First-principles data

hexagonal N$_{2}$SeTh$_{2}$ (P6$_{3}$/mmc, No. 194) / HSE06 / net magnetic moment μ 0.0 Bohr magnetons per atom